* Pca2₁ ZrO2 with 3.12% Sr on cation sites, compensated by vacancies on 1.56% of O sites, fully relaxed at zero stress, one Zr31SrO63 special quasirandom structure, uniform switching path that exchanges the polar and spacer layers: r2SCAN+rVV10 mean travel of the anions relative to the cations 0.534 Å, effective charge of an anion over its travel -1.97 e